Computed values

[DFT (r2SCAN)] Mg₄MnPd₅ [P4/mmm] (remark: not the ground state; doubtful): electronic DOS in a window of about ±0.2 eV centered on the Fermi energy = 0.304 states/eV per atom
[TASK] VPt₃ [P6₃/mmc], without spin polarization: electronic DOS in a window of about ±0.2 eV centered on the Fermi energy = 1.129 states/eV per atom